* monoclinic AuSb4 [P2_1/c]: HSE06 calculated band gap 0.00 eV
* triclinic InV2O6 [P-1]: r²SCAN+U shifted to the HSE06 gap refractive index at long wavelengths 2.38, electronic permittivity 5.65, refractive index at 589 nm 2.63, birefringence at long wavelengths 0.251, birefringence at 589 nm 0.456, onset of direct absorption at 1 per μm 2.33 eV
* tetragonal BaAl2Te4 [P4/nbm]: r²SCAN+rVV10 shifted to the HSE06 gap refractive index at 589 nm (across c) 2.67, refractive index at 589 nm (along c) 2.88
* tetragonal LaScPt [P4/nmm]: r2SCAN elastic constant (C11) 107 GPa, elastic constant (C12) 55.2 GPa, elastic constant (C13) 68.2 GPa, elastic constant (C33) 121 GPa, elastic constant (C44) 5.7 GPa, elastic constant (C66) 19.9 GPa
* orthorhombic UNiGe [Pnma]: r2SCAN states at the Fermi level per eV per atom of its element (U 6d) 0.33, states at the Fermi level per eV per atom of its element (U 5f) 1.27, states at the Fermi level per eV per atom of its element (Ni 3d) 0.28, states at the Fermi level per eV per atom of its element (Ge 4s) 0.004, states at the Fermi level per eV per atom of its element (Ge 4p) 0.085
* tetragonal AgAlCl4 [I-4]: r²SCAN+rVV10 mean Bader charge (Ag) 0.60 e, mean Bader charge (Al) 2.46 e, mean Bader charge (Cl) -0.76 e
* monoclinic K2TlPaSe4 [P2/m]: r²SCAN+rVV10 elastic constant (C11) 45.8 GPa, elastic constant (C12) 14.9 GPa, elastic constant (C13) 17.9 GPa, elastic constant (C22) 65.9 GPa, elastic constant (C23) 23.1 GPa, elastic constant (C33) 54.2 GPa
* trigonal Cs2AgNpI6 [P-3m1]: r²SCAN+U sizes of spin moments (with spin-orbit coupling, Np) 3.72 μB, net spin moment (with spin-orbit coupling) 3.88 μB per formula unit
* CsMnBr3 [R-3m]: r²SCAN+U+rVV10 shifted to the HSE06 gap refractive index at 589 nm (across c) 1.89, refractive index at 589 nm (along c) 1.90
* orthorhombic TiCuZnGa [Pmmm]: r2SCAN absorption of a small sphere in water (400 to 700 nm) 16 μm²/μm³, absorption of a small sphere in water (700 to 1350 nm) 7.7 μm²/μm³
* rhombohedral Ge4Sb2Te7 [R-3m]: r²SCAN+rVV10 mean electron mass 0.21 m_e
* hexagonal ScZr2Zn6 [P6/mmm]: r2SCAN elastic constant (C11) 216 GPa, elastic constant (C12) 51.8 GPa, elastic constant (C13) 67.5 GPa, elastic constant (C33) 147 GPa, elastic constant (C44) 71.7 GPa